First-principles data

orthorhombic BiSnMn in Fmmm; DFT-r2SCAN; DOS near EF (about ±0.2 eV) 0.573 states/eV per atom; spin polarisation of the electronic states near the Fermi level -31.47 %; maximum atom-resolved spin moment 3.696 Bohr magnetons
rhombohedral Co4Fe3 in R-3m; DFT-PBEsol; DOS near EF (about ±0.2 eV) 1.587 states/eV per atom
hexagonal Ag5Eu in P6/mmm, (0001) plane strained biaxially by -0.5%; PET-OMat-S (machine-learned potential); strain energy Es 0.321 meV per atom; average in-plane normal stress (+ tensile, − compressive) -0.470 GPa
Fe3Co2Ni7 in Amm2; DFT (LDA); DOS near EF (about ±0.4 eV) 0.883 states/eV per atom; spin polarisation of the electronic states near the Fermi level -43.98 %; maximum atom-resolved spin moment 2.647 Bohr magnetons
orthorhombic Ta2O5 in Cmmm, (001) plane strained biaxially by +1.6%; DFT-PBEsol; lattice constant a 3.901 Å; b-axis length 13.22 Å; lattice parameter c 3.853 Å; volumetric mass density 7.388 g/cm3; average nearest-neighbor distance 1.954 Å; shortest Ta–neighbor distance in the first coordination shell 1.927 Å [expt.: unstrained Ta2O5 (β (orthorhombic)): density = 8.18 g/cm³ (296 K)]
orthorhombic NbTa2VS8 in Pmmm; DFT-PBEsol; volumetric mass density 5.526 g/cm3; average nearest-neighbor distance 2.378 Å; lattice constant a 3.279 Å; b-axis length 8.331 Å; lattice parameter c 8.384 Å; mean distance d_avg of the 3 nearest atoms from the S site 2.404 Å
α-PbO, +2.25% biaxial strain parallel to (001), zero out-of-plane strain; rev-vdW-DF2; strain energy Es 6.991 meV per atom; average in-plane normal stress (+ tensile, − compressive) 2.580 GPa
W4S5Te3 in Pm, at 2 GPa; DFT (LDA); calculated electronic band gap 0.29 eV